Simulation summary

With HSE, we obtain for magnesium dihydride in I4₁/amd, tetragonal a net magnetic moment μ of 0.00 μB/atom.

With HSE, we obtain for Bi2 Mg1 Rb2 Sr1 in Pmc2₁, orthorhombic a calculated direct band gap of 0.54 eV.